DFT results

Formula & Functional & Result \\
\hline
cubic PbTiO$_3$(110)/orthorhombic PdSe$_2$(001) interface & r²SCAN+rVV10 with HSE06 band edges & VBM of PbTiO$_3$ relative to PdSe$_2$ -1.31 eV \\
tetragonal GeO$_2$(101) grown on orthorhombic AlInN$_2$(110) [wurtzite (10-10)], fit 2 & r²SCAN+rVV10 & interfacial work of separation 1.31 J/m²; smallest cross-interface atomic separation 1.78 Å; interface dipole potential step ΔV 0.427 eV \\